With vdW-DF3-opt2, we obtain for W2S3Te (R3m) a calculated band gap of 0.36 eV.
With HISS, we obtain for a (101) slab of tetragonal NaAlH₄ (d_slab = 13.5 Å) a calculated band gap of 6.08 eV.
With r²SCAN+rVV10, we obtain for a 2D sheet of ZrPt₂S₂Se₄ (Cm) (thickness 1 layer) (remark: doubtful: it includes the strain energy of another functional's geometry) an energy of formation of -0.76 eV per atom.
With BEEF-vdW, we obtain for a neutral Zn-on-Si antisite (site 2 of 3) in Ru6ZnSi5 (C2/m) (24-atom cell) a density of states within about 0.4 eV of the Fermi level of 0.474 states/eV per atom.